Within r2SCAN meta-GGA, a (111)-oriented KBaBiNbO₆ surface (F4̄3m, No. 216) (remark: perhaps lowered by a distortion) is found to have an E_surf of 0.72 J/m².

Within r2SCAN meta-GGA, a (101̄2)-oriented ScBC surface (P6₃/mmc, No. 194) is found to have an E_surf of 1.94 J/m².

Within r2SCAN meta-GGA, the (210) surface of Zr2GeN4 (Fd-3m) is found to have an E_surf of 1.39 J/m².

a (112̄6)-oriented Bi₂SF₄ surface (R3̄m, No. 166) was studied in r2SCAN+rVV10, where its E_surf equals 0.65 J/m².